Simulation summary

Crystal, System, Functional, Remark, Result
bare (001) surface of C54-TiSi2, "Cl atom (bonded to Ta) of intact adsorbed TaCl5, coverage 0.64 per nm²", r²SCAN ΔSCF on r²SCAN+rVV10 geometries, "not checked against measurements; the thin slab distorts; the surface is metastable, as it has a lower form; at best metastable, as a reacted form is lower", "initial-state part of the Cl 2p3/2 shift (relative to Cl bonded to Ta in gaseous TaCl5, a mean over 5 such atoms, after adding the adsorbate-free surface's work function) -3.07 eV"
hydroxylated hexagonal La2O3(0001) with a surface OH concentration of 10.0 × 10¹⁴ cm⁻², "Cl atom (bonded to Mo; accepting an H bond from O) of intact adsorbed MoO2Cl2, coverage 0.83 per nm²", r²SCAN ΔSCF on r²SCAN+rVV10 geometries, "not checked against measurements; one of several forms of this termination; the surface is metastable, as it has a lower form; partly dissociated, with a bond stretched by over 18%; a bond of the surface opens", initial-state contribution to the Cl 2p3/2 core-level shift relative to Cl bonded to Mo in gas-phase MoO2Cl2 -3.28 eV
"OH-terminated m-HfO2(-111) (terminal OH: 2.3 nm⁻², bridging OH: 2.3 nm⁻²)", "Cl atom (in Cl5W; bonded to W; Cl-W 2.28 Å; one of 2 alike) of reacted WCl6 (split into Cl5W (on Hf and O) and Cl (on Hf)), coverage 0.76 per nm²", r²SCAN ΔSCF on r²SCAN+rVV10 geometries, not checked against measurements; other products may be lower, initial-state contribution to the Cl 2p3/2 core-level shift relative to Cl bonded to W in gas-phase WCl6 -0.36 eV
clean Si-Co-Si trilayer-terminated CoSi2(111), "Cl atom (bonded to Mo) of intact adsorbed MoOCl4, coverage 0.91 per nm²", r²SCAN ΔSCF on r²SCAN+rVV10 geometries, "not checked against measurements; partly dissociated, with a bond stretched by over 18%; at best metastable, as a reacted form is lower", "Cl 2p3/2 BE shift, initial-state part (adsorbate-free surface WF added, reference: Cl bonded to Mo in gas-phase MoOCl4) -0.89 eV"
bare α-Al2O3(0001), "Cl atom (bonded to Nb; Cl-Nb 2.44 Å) of intact adsorbed NbCl5, coverage 0.73 per nm²", r²SCAN ΔSCF on r²SCAN+rVV10 geometries, "not checked against measurements; at best metastable, as a reacted form is lower", "initial-state effect on the chlorine 2p3/2 binding-energy shift with respect to Cl bound to Nb in gas-phase NbCl5, an average over 5 such atoms -1.97 eV"